{"formula": "chromium indium phosphide (Cr6InP)", "sg": "Pm-3", "xc": "HSEsol", "remark": "without LO-TO splitting", "top optical phonon [cm⁻¹]": 377}